DFT results

crystal & system & method & remark & ionisation energy from the bulk band edge (face with the higher vacuum level) [eV] & ionisation energy I from bulk E$_v$ at the face with lower E$_{vac}$ [eV] \\
\hline
free-standing (110) slab of tetragonal (P42/nmc) Hf$_{0.5}$Zr$_{0.5}$O$_2$ with 12 cation layers & indexed on a 3.6 × 3.6 × 5.2 Å cell, Hf and Zr in alternate planes, bare & r²SCAN+rVV10 & the same calculation in HSE06 missed its lab check; it may have no barrier to the lower form; only metastable; the k-mesh can miss a band edge & 8.16 & 7.96 \\